* Ag substituting for Si at the (011) twin boundary in MnP-type NiSi, one solute atom per 0.66 nm²: RPBE (remark: not checked against measurements) E_seg at the most stable segregation site, relative to a substitutional site in bulk NiSi (negative if bound) 0.07 eV
* B substituting for Si at the coincidence interface of Pnma NiSi(010) with Ta-terminated WC-type TaN(0001), one solute atom per 1.42 nm², with TaN strained 3.5% and -3% to fit a 5:19 surface-cell match at 7.4° rotation: RPBE (remark: not checked against measurements; an idealized interface, with no sites tried inside the TaN; the solute relaxes over 1 Å off that site) E_seg at the most stable segregation site, relative to a substitutional site in bulk NiSi (negative if bound) -0.79 eV